Within r2SCAN meta-GGA, TaNi3 in #59 is found to have an electronic density of states near the Fermi level (within about 0.2 eV) of 0.591 states/eV per atom, an isotropic shear modulus μ (Hill approximation) of 91.17 GPa, a Hill Young's modulus EH of 243.2 GPa, a Hill-averaged Poisson ratio of 0.334, an isotropic aggregate VP of 5.438 km s⁻¹ and a polycrystalline transverse sound velocity of 2.716 km s⁻¹. La3HgO in #221 was studied in DFT (PBEsol), where its electronic density of states near the Fermi level (within about 0.2 eV) equals 0.697 states/eV per atom. Within r2SCAN meta-GGA, BaTiP2 in #166 is found to have an electronic density of states near the Fermi level (within about 0.2 eV) of 0.219 states/eV per atom, an average Fermi velocity of 4.899 10⁵ m/s, an isotropic shear modulus μ (Hill approximation) of 41.53 GPa, a Hill Young's modulus EH of 105.0 GPa, an elastic tensor component C11 of 117.6 GPa and an elastic tensor component C12 of 37.90 GPa. IrNi3Ge2Si2 in #38 was studied in rMS-RPBEl, where its electronic density of states near the Fermi level (within about 0.2 eV) equals 0.184 states/eV per atom. Within optPBE-vdW, Co7Pd2 in #162 is found to have an electronic density of states near the Fermi level (within about 0.2 eV) of 0.986 states/eV per atom, a spin polarisation near the Fermi level of -71.44 % and a maximum atom-resolved spin moment of 1.753 Bohr magnetons. Within r2SCAN meta-GGA, ordered Hf0.5Ti2.5Sn2 in #83 (+1.5% (001) biaxial strain) is found to have an electronic density of states near the Fermi level (within about 0.2 eV) of 0.843 states/eV per atom, an E(ε) − E(0) of 5.085 meV/atom and a mean in-plane stress σ∥ (positive = tensile) of 3.034 GPa. PtSi4 in #68 was studied in rev-vdW-DF2, where its electronic density of states near the Fermi level (within about 0.2 eV) equals 0.107 states/eV per atom. NbPdNO in #129 was studied in r2SCAN meta-GGA, where its electronic density of states near the Fermi level (within about 0.2 eV) equals 0.485 states/eV per atom.